First-principles data

Within rev-vdW-DF2, Pt(PF3)4 on Pt(111) is found to have a length of the Pt–P bond in the adsorbed state of 2.25 Å and a length of the longest F-P bond within the adsorbed species of 1.58 Å.